## gaseous Mg(NEtMe)2⁺, doublet, cation of: bis(ethylmethylamido)magnesium
ωB97X-D3(BJ) results
shortest center-to-ligand Mg-N distance: 1.862 angstrom
center-to-ligand d_max(Mg–N): 2.060 angstrom
N–Mg–N valence angle: 174 °